First-principles data

Within DFT (PBEsol), tantalum monoarsenide [I4_1md, #109] (-1% equibiaxial strain in (001)) is found to have an energy relative to the unstrained cell of 3.490 meV/atom and a mean in-plane stress, positive in tension of -3.376 GPa.
titania [Fd-3m, #227] (-2.25% equibiaxial strain in (110)) was studied in PET-OMAD-S (machine-learned potential), where its energy relative to the unstrained cell equals 6.816 meV/atom and its mean in-plane stress, positive in tension equals -1.949 GPa.
ordered AlP0.75As0.25 [R3m, #160] (uniaxial strain ε = +1% along [11-20]) was studied in GFN1-xTB (tight binding), where its energy relative to the unstrained cell equals 0.625 meV/atom and its uniaxial stress, positive in tension equals 0.925 GPa.
Within DFT-LDA, elemental silicon [Ia-3, #206] (+2% equibiaxial strain in (001)) is found to have an energy relative to the unstrained cell of 8.087 meV/atom and a mean in-plane stress, positive in tension of 3.672 GPa.
Within DFT (PBE), wurtzite magnesium telluride (-2.4% equibiaxial strain in (0001)) is found to have an energy relative to the unstrained cell of 8.046 meV/atom and a mean in-plane stress, positive in tension of -1.519 GPa.
Mg2Cd2Se3Te [Cm] (-1.2% biaxial strain in the (001) plane) was studied in PBE+D3(BJ), where its energy relative to the unstrained cell equals 1.328 meV/atom and its mean in-plane stress, positive in tension equals -0.612 GPa.
IrPtSi2 [P2_1/m, #11] (+1.5% equibiaxial strain in (100)) was studied in PET-MAD-S 1.6 (machine-learned potential), where its energy relative to the unstrained cell equals 6.820 meV/atom and its mean in-plane stress, positive in tension equals 4.847 GPa.
rutile SnO2 [P42/mnm] (+3.6% biaxial strain in the (001) plane) was studied in DFT (PBEsol), where its energy relative to the unstrained cell equals 25.00 meV/atom and its mean in-plane stress, positive in tension equals 8.899 GPa.
Within optB88-vdW, Hg3SeTe2 [P3m1, #156] (uniaxial strain ε = -2.4% along [0001]) is found to have an energy relative to the unstrained cell of 2.786 meV/atom and a uniaxial stress, positive in tension of -1.051 GPa.
Within Tersoff (force field), ordered Si0.5Ge0.5 [P2_1/m, #11] (-2.4% equibiaxial strain in (001)) is found to have an energy relative to the unstrained cell of 15.27 meV/atom and a mean in-plane stress, positive in tension of -4.942 GPa.
BaSrZrSnO6 [F-43m, #216] (+2.4% equibiaxial strain in (001)) was studied in SevenNet-l3i5+D3(BJ) (machine-learned potential), where its energy relative to the unstrained cell equals 15.96 meV/atom and its mean in-plane stress, positive in tension equals 7.052 GPa.
In6SbAs5 [P3m1, #156] (uniaxial strain ε = -1% along [0001]) was studied in PBE+D3(BJ), where its energy relative to the unstrained cell equals 0.749 meV/atom and its uniaxial stress, positive in tension equals -0.800 GPa.